{"formula": "Sn3Sb2Se", "sg": "P2_1/c", "xc": "r2SCAN+rVV10", "Vzz(Se) [×10²¹ V/m²]": -2.27, "selenium electric field gradient (EFG) asymmetry parameter": 0.42}
{"formula": "K2PdBi2", "sg": "Cmcm", "xc": "r2SCAN+rVV10", "Vzz(Bi) [×10²¹ V/m²]": 55.9, "bismuth electric field gradient (EFG) asymmetry parameter": 0.06, "modulus of the bismuth nuclear quadrupole coupling e²Qq/h [MHz]": 570, "highest Bi NQR frequency [MHz]": 95.0}
{"formula": "NiTi2O2(PO4)2", "sg": "P21/c", "xc": "r2SCAN+U", "Vzz(Ni) [×10²¹ V/m²]": 1.59, "nickel electric field gradient (EFG) asymmetry parameter": 1, "modulus of the nickel nuclear quadrupole coupling e²Qq/h [MHz]": 6.21, "highest Ni NQR frequency [MHz]": 3.58, "Vzz(Ti) [×10²¹ V/m²]": -5.27, "titanium electric field gradient (EFG) asymmetry parameter": 0.39}
{"formula": "ZnTmCsSe3", "sg": "Cmcm", "xc": "r2SCAN+rVV10", "Vzz(Cs) [×10²¹ V/m²]": 6.24, "cesium electric field gradient (EFG) asymmetry parameter": 0.40, "modulus of the cesium nuclear quadrupole coupling e²Qq/h [MHz]": 0.518, "highest Cs NQR frequency [MHz]": 0.109, "Vzz(Zn) [×10²¹ V/m²]": -3.66, "zinc electric field gradient (EFG) asymmetry parameter": 0.21}
{"formula": "SrBi2S4", "sg": "Pnma", "xc": "r2SCAN+rVV10", "Vzz(Sr) [×10²¹ V/m²]": 1.31, "strontium electric field gradient (EFG) asymmetry parameter": 0.89, "modulus of the strontium nuclear quadrupole coupling e²Qq/h [MHz]": 9.68, "highest Sr NQR frequency [MHz]": 1.50}
{"formula": "ScPd2Al2", "sg": "C2/m", "xc": "r2SCAN", "Vzz(Sc) [×10²¹ V/m²]": 6.03, "scandium electric field gradient (EFG) asymmetry parameter": 0.14, "modulus of the scandium nuclear quadrupole coupling e²Qq/h [MHz]": 32.1, "highest Sc NQR frequency [MHz]": 6.87, "Vzz(Pd) [×10²¹ V/m²]": -3.42, "palladium electric field gradient (EFG) asymmetry parameter": 0.87}
{"formula": "AlCuAg2F6", "sg": "C2/m", "xc": "r2SCAN", "Vzz(Al) [×10²¹ V/m²]": 1.52, "aluminum electric field gradient (EFG) asymmetry parameter": 0.10, "modulus of the aluminum nuclear quadrupole coupling e²Qq/h [MHz]": 5.38, "highest Al NQR frequency [MHz]": 1.61}
{"formula": "Cs2BiTe3", "sg": "Cmcm", "xc": "r2SCAN+rVV10", "Vzz(Cs) [×10²¹ V/m²]": 5.14, "cesium electric field gradient (EFG) asymmetry parameter": 0.10, "modulus of the cesium nuclear quadrupole coupling e²Qq/h [MHz]": 0.427, "highest Cs NQR frequency [MHz]": 0.091, "Vzz(Bi) [×10²¹ V/m²]": -31.8, "bismuth electric field gradient (EFG) asymmetry parameter": 0.74}